Calculated properties

compound  symmetry  theory  volume [Å³ per atom]
SrCaGe2  Amm2  PBEsol  26
intermetallic Ni$_3$Ag$_2$Bi  No. 187  HISS  17